formula, system, functional, remark, result
bare Mo(110), "ordered monolayer of the phosphonic acid C2H7O3P (R-PO(OH)2 → RPO3H* + ½ H2, R = ethyl), 3.58 molecules per nm², 1 per cell", r2SCAN+rVV10 on rev-vdW-DF2 geometries, this kind of calculation missed its lab check; such changes were mostly too negative, work function shift relative to the uncoated surface -2.22 eV
bare Co(0001), "ordered monolayer of the alcohol C8H18O (R-OH → RO* + ½ H2, R = octyl), 4.76 molecules per nm², 1 per cell", optB88-vdW on rev-vdW-DF2 geometries, this kind of calculation missed its lab check; such changes were mostly too negative; noisy by about 0.05 eV, work function shift relative to the uncoated surface -2.03 eV
clean (-111) surface of monoclinic HfO2, "ordered monolayer of the sulfonic acid C8H18O3S (R-SO3H → RSO3* + H*, R = octyl, H* on a surface anion), 2.29 molecules per nm², 1 per cell", BEEF-vdW on rev-vdW-DF2 geometries, this kind of calculation missed its lab check; such changes were mostly too negative, "ΔWF upon coating (vacuum-level offset, band bending not included) -1.27 eV"
clean Cu(100), "ordered monolayer of the carboxylic acid C3H6O2 (R-COOH → RCOO* + ½ H2, R = ethyl), 3.94 molecules per nm², 1 per cell", rev-vdW-DF2, this kind of calculation missed its lab check; such changes were mostly too negative, work function shift relative to the uncoated surface -1.07 eV
clean (-111) surface of monoclinic ZrO2, "ordered monolayer of the carboxylic acid C19H38O2 (R-COOH → RCOO* + H*, R = octadecyl, H* on a surface anion), 2.25 molecules per nm², 1 per cell", rev-vdW-DF2, this kind of calculation missed its lab check; such changes were mostly too negative, "ΔWF upon coating (vacuum-level offset, band bending not included) -1.21 eV"
(2×1) phase of H on Si(100) with all dimers doubly occupied (one H per dimer atom), "ordered monolayer of the alkene C14H28 (Si-H* + R-CH=CH2 → Si-CH2CH2R*, R = dodecyl), 3.38 molecules per nm², 2 per cell", optB88-vdW on rev-vdW-DF2 geometries, this kind of calculation missed its lab check; such changes were mostly too negative, "ΔWF upon coating (vacuum-level offset, band bending not included) -0.71 eV"
"Al2O3(0001) (α phase, clean surface)", "ordered monolayer of the alcohol C18H38O (R-OH → RO* + H*, R = octadecyl, H* on a surface anion), 2.56 molecules per nm², 1 per cell", optB88-vdW on rev-vdW-DF2 geometries, this kind of calculation missed its lab check; such changes were mostly too negative, "ΔWF upon coating (vacuum-level offset, band bending not included) 0.33 eV"
bare Cu2O(111) surface, "ordered monolayer of the phosphonic acid C6H7O3P (R-PO(OH)2 → RPO3H* + H*, R = phenyl, H* on a surface anion), 4.84 molecules per nm², 3 per cell", rev-vdW-DF2, "this kind of calculation missed its lab check; such changes were mostly too negative; a non-stoichiometric surface may be more stable; not every molecule is bonded to the surface; protons moved, so the layer isn't quite the equation's product; includes a rearrangement of the surface", "ΔWF upon coating (vacuum-level offset, band bending not included) -1.50 eV"
clean W(110), "ordered monolayer of the amine C8H19N (R-NH2 → RNH2*, R = octyl), 4.72 molecules per nm², 1 per cell", r2SCAN+rVV10 on rev-vdW-DF2 geometries, this kind of calculation missed its lab check; such changes were mostly too negative, work function shift relative to the uncoated surface -3.06 eV
clean Ru(0001), "ordered monolayer of the thiol C11H24S (R-SH → RS* + ½ H2, R = undecyl), 5.29 molecules per nm², 1 per cell", r2SCAN+rVV10 on rev-vdW-DF2 geometries, this kind of calculation missed its lab check; such changes were mostly too negative, work function shift relative to the uncoated surface -2.47 eV
bare (101)-oriented anatase TiO2 substrate, "ordered monolayer of the alcohol C8H18O (R-OH → RO* + H*, R = octyl, H* on a surface anion), 2.58 molecules per nm², 1 per cell", BEEF-vdW on rev-vdW-DF2 geometries, "this kind of calculation missed its lab check; such changes were mostly too negative; protons moved, so the layer isn't quite the equation's product", "ΔWF upon coating (vacuum-level offset, band bending not included) -1.33 eV"
α-quartz SiO2(0001) with 9.7 geminal silanols per nm², "ordered monolayer of the aminosilane C12H29NSi (O-H* + R-SiMe2(NMe2) → O-SiMe2R* + HNMe2, R = octyl), 2.44 molecules per nm², 2 per cell", rev-vdW-DF2, this kind of calculation missed its lab check; such changes were mostly too negative, "ΔWF upon coating (vacuum-level offset, band bending not included) -0.99 eV"
bare Ag(111), "ordered monolayer of the carboxylic acid C19H38O2 (R-COOH → RCOO* + ½ H2, R = octadecyl), 5.56 molecules per nm², 2 per cell", rev-vdW-DF2, this kind of calculation missed its lab check; such changes were mostly too negative, work function shift relative to the uncoated surface -0.33 eV
clean Au(111), "ordered monolayer of the phosphonic acid C8H19O3P (R-PO(OH)2 → RPO3* + H2, R = octyl), 3.92 molecules per nm², 2 per cell", BEEF-vdW on rev-vdW-DF2 geometries, this kind of calculation missed its lab check; such changes were mostly too negative; without the herringbone reconstruction, work function shift relative to the uncoated surface 0.35 eV
bare Ta(110), "ordered monolayer of the carboxylic acid C5H10O2 (R-COOH → RCOO* + ½ H2, R = butyl), 5.21 molecules per nm², 2 per cell", r2SCAN+rVV10 on rev-vdW-DF2 geometries, "this kind of calculation missed its lab check; such changes were mostly too negative; a carboxylate has bent over, and binds through its carbon too", work function shift relative to the uncoated surface -2.46 eV